Simulation summary

crystal, symmetry, case, theory, remark, result
4H-SiC, P6₃mc, "interstitial Ag, net spin 1 μB at charge +2 and 0 μB at charge +1, in a metastable form at charge +1", DFT-HSE06, such values missed their lab check, "relaxation energy (charge +2, from the geometry of charge +1) 0.29 eV; Huang Rhys factor (charge +2, from the geometry of charge +1) 4.2; effective phonon energy (charge +2, along the +2/+1 configuration coordinate) 58 meV; relaxation energy (charge +1, from the geometry of charge +2) 0.30 eV; Huang Rhys factor (charge +1, from the geometry of charge +2) 4.3; effective phonon energy (charge +1, along the +2/+1 configuration coordinate) 60 meV"
polar orthorhombic (Pca21) Hf₀.₅Zr₀.₅O₂ with Gd on 6.25% of the cation sites and compensating vacancies on 1.56% of the O sites, -, "(111) film at -2% biaxial strain, one quasi-random Hf15Zr15Gd2O63 cell, lowest unconstrained path found for polarization reversal in 32 formula units", DFT (LDA), not checked against measurements, switching barrier 32.9 meV per formula unit
gas-phase dissociation AlMe2(NHMe) → AlMe(NHMe) + CH3, -, -, r2SCAN-D4//ωB97X-D3(BJ), not checked against measurements, bond dissociation energy at 0 K 3.28 eV
5-layer stack of WS2 in AbA CaC AbA BcB CaC stacking, -, "sites lettered from the bottom, anions in capitals", HSE06-D3(BJ) on r2SCAN+rVV10 geometries, not checked against measurements, electrostatic potential step (vacuum above minus below) -99.2 mV; out-of-plane 2D polarization (positive upward) -0.878 pC/m
monoclinic SrPt₂As₂, P2₁/c, "r2SCAN structure, axes b < c < a", r2SCAN + Boltzmann transport with a constant mean free path, not checked against measurements, "transverse orbital magnetoresistance Δρ/ρ (averaged over three axes, with field times mean free path at 100 T nm) 5.4 %; transverse orbital magnetoresistance Δρ/ρ (averaged over three axes, with field times mean free path at 1000 T nm) 100 %; longitudinal orbital magnetoresistance Δρ/ρ (averaged over three axes, with field times mean free path at 100 T nm) 2.9 %; longitudinal orbital magnetoresistance Δρ/ρ (averaged over three axes, with field times mean free path at 1000 T nm) 37 %"
HfO₂/In-terminated InP(001), -, model's 43 O atoms bonded to three Hf in the amorphous HfO2 in a stack, PBEsol on HSE06 geometries, atoms' shifts narrowly missed their lab check; one small model of the interface, mean initial-state O 1s binding-energy shift (relative to the mean line inside the amorphous HfO2) -0.07 eV; lowest initial-state O 1s binding-energy shift (relative to the mean line inside the amorphous HfO2) -0.46 eV; highest initial-state O 1s binding-energy shift (relative to the mean line inside the amorphous HfO2) 0.41 eV
the aqueous cleavage of the Mo-O bond of MoO2(OH)-OMoO2OH (a cluster model of MoO3) by HO2⁻ (keeping its O-O bond), -, "3 further explicit waters, etchant at 1 mol/L, a path on which the metal first binds the new group", r2SCAN-D4/SMD//B3LYP-D4, "this method missed its lab check; the vibrations don't confirm a saddle; includes the metal's uptake of water; the metal may hold too few waters; forms with a further bridge, which can be much lower, were left out", "Gibbs energy of the first transition state relative to the separated reactants (Mo-O forms, 25 °C) -80.9 kJ/mol; Gibbs energy of the third transition state relative to the separated reactants (Mo-O breaks, 25 °C) -78.7 kJ/mol"
gaseous [(AlBr3)2]⁺, -, "doublet, cation of: aluminium tribromide dimer", ωB97X-D3(BJ), -, Hirshfeld charge on each Al atom 0.37 e; least positive Hirshfeld charge on one Br atom -0.07 e; most positive Hirshfeld charge on one Br atom 0.12 e; Hirshfeld spin population on each Al atom 0.01; lowest Hirshfeld spin population on one Br atom 0.00; highest Hirshfeld spin population on one Br atom 0.48
bare Mo(110), -, "reaction Mo(cht)(CO)3 → Mo(cht)(CO)3* (between the inhibitors; Mo(cht)(CO)3 = tricarbonyl(cycloheptatriene)molybdenum) at a full inhibitor layer of bis(dimethylamino)dimethylsilane (bound by SiMe2(NMe2)2 → SiC6H17N2* + ½ H2; 2.0 per nm²), 1.54 nm² cell", optB88-vdW//r2SCAN+rVV10, "not checked against measurements; the inhibitors move aside, over an unknown barrier; the top may be a constrained point on the way into the layer", transition-state energy (relative to the separated reactants) 0.23 eV; activation barrier (from the adsorbed state) 1.07 eV
cubic Ir, Fm3̄m, La_Ir at the unstable stacking fault along the 1/6[112̄] slip path on (111), PBEsol on r2SCAN geometries, not checked against measurements, "segregation energy (on the site nearest the fault plane, negative if bound) -0.737 eV"
an isolated pair of neutral Kr and Nb atoms, -, "lowest electronic state found, spin-unrestricted", scalar-relativistic CCSD(T), unlike r2SCAN's, net number of unpaired spins (0.6 Å apart) 1; net number of unpaired spins (0.7 Å apart) 1; net number of unpaired spins (1 Å apart) 1; net number of unpaired spins (1.6 Å apart) 3
gaseous SiHF2, -, name: difluorosilyl radical, binary-encounter-Bethe (BEB) theory on Hartree-Fock orbitals with an ωB97M-V threshold, not checked against measurements, total electron-impact ionization cross section at 10 eV 0.0429 Å²; total electron-impact ionization cross section at 12 eV 0.224 Å²; total electron-impact ionization cross section at 15 eV 0.465 Å²; total electron-impact ionization cross section at 20 eV 1.06 Å²; total electron-impact ionization cross section at 30 eV 2.59 Å²; total electron-impact ionization cross section at 50 eV 4.08 Å²
amorphous InGaZnO4, -, "Zn atom (bonded to 4 O; 3.59 Å from the defect) at interstitial H (charge -1; as a hydroxyl; nearest metals Zn at 2.2 Å, Zn at 2.3 Å, Ga at 2.4 Å, In at 2.7 Å and In at 3.0 Å)", LAK on r2SCAN geometries, "such values missed their lab check; a learned potential made the glass; it may ionize in a larger cell; metals trap two of the electrons, and in HSE06 such forms are almost never as stable as charge +1; includes a lasting rearrangement of the glass", quadrupole coupling C_Q of ⁶⁷Zn -26.3 MHz
single-atom Cs on a free-standing graphene monolayer with a 4-atom vacancy (central C + 3 first neighbours), -, -, RPBE on r2SCAN+rVV10 geometries, the same calculation in r2SCAN+rVV10 missed its lab check, "binding energy (at its deepest site, against the free atom, positive if bound) 2.51 eV; energy relative to the free atom (at the transition state for passing through) 5.04 eV; energy relative to an adatom on the pristine sheet (at its deepest site) -1.42 eV; energy relative to an adatom on the pristine sheet (at the transition state for passing through) 6.14 eV"
tetragonal P42/nmc ZrO₂ with Sm substituting 18.8% of the cation sites and charge-compensating vacancies on 4.69% of the O sites, -, "stress-free, one quasi-random Zr26Sm6O61 cell", HSE06 on r2SCAN+rVV10 geometries, "not checked against measurements; the polar phase is strongly distorted; the tetragonal cell is distorted, and is tetragonal only on average; nearer to cubic than to tetragonal; 4f levels left out", highest filled level relative to the polar Pca21 phase's (aligned at the anions) 0.02 eV; lowest empty level relative to the polar Pca21 phase's (aligned at the anions) 0.32 eV
an isolated pair of neutral Ca and Zr atoms, -, "lowest electronic state found, spin-unrestricted", scalar-relativistic r2SCAN, -, expectation value of S² (1.2 Å apart) 6.01; expectation value of S² (1.3 Å apart) 6.01; expectation value of S² (1.4 Å apart) 6.01; expectation value of S² (1.5 Å apart) 6.02; expectation value of S² (1.6 Å apart) 6.02; expectation value of S² (1.8 Å apart) 6.06
[Sn(C₃H₂O₄)(H₂O)₂] species in an aqueous medium, -, "distorted seesaw, singlet, ligand bound by 2 carboxyl O; ligand, in any protonation state: malonate", B3LYP-D4/C-PCM with no outer waters, -, O-H bond length of the most positive H 0.973 Å; zero-point energy 266.0 kJ/mol; coordination number of Sn 4
carbon–molybdenum neutral-atom pair in isolation, -, lowest electronic state found, scalar-relativistic r2SCAN, -, highest occupied orbital energy (0.4 Å apart) -2.89 eV; highest occupied orbital energy (0.45 Å apart) -2.65 eV; highest occupied orbital energy (0.5 Å apart) -2.45 eV; highest occupied orbital energy (0.6 Å apart) -2.21 eV; highest occupied orbital energy (0.7 Å apart) -3.43 eV; highest occupied orbital energy (0.8 Å apart) -2.38 eV
amorphous HfO2 on amorphous In2O3, -, O atom (bonded to 3 In at 2.11 to 2.18 Å; 3.8 Å into the amorphous In2O3 from the interface) in a stack, HSE06 ΔSCF, atoms' shifts narrowly missed their lab check; one small model of the interface, core-level O 1s binding-energy shift (relative to the mean line inside the amorphous In2O3) -0.26 eV
H adsorption on bare β-Si₃N₄(101̄0), -, coverage 0.76 per nm², RPBE-D3//r2SCAN+rVV10, not checked against measurements, adsorption energy (negative if bound) -3.78 eV; adsorption energy (against half a free H2 molecule) -1.50 eV
gaseous Al(iBu)⁺, -, "doublet, cation of: isobutylaluminium", ωB97X-D3(BJ), -, zero-point energy 3.281 eV
Cr on Mo's site beside a vacancy of Se in free-standing monolayer 2H-MoSe2, -, -, DFT-HSE06, not checked against measurements, binding energy (positive if they attract) (between neutral defects) 0.54 eV
zinc-blende BN, -, "defect pair of N-site C and B-site Be, charge 0, C3v symmetry", HSE06 at r2SCAN's lattice, -, mean distance from C to 3 B neighbours (for the defect's C) 1.552 Å; mean distance from Be to 3 N neighbours (for the defect's Be) 1.583 Å
"intermediate in the aqueous cleavage of the Zn-O bond of Zn(OH)(H2O)2-OZn(OH)(H2O)2 (a cluster model of an oxide of In, Ga, Zn or Sn, such as IGZO or ITO) by HF with H3O⁺", -, "3 further explicit waters, etchant at 1 mol/L, its parts already together, a path on which the metal first binds the new group; at this point: with the bond whole and a new group other than water on the metal", B3LYP-D4/C-PCM, -, Zn-O distance (bond to the leaving group) 2.008 Å; Zn-F distance (new bond) 1.918 Å; angle between the new bond and the bond to the leaving group 108 degrees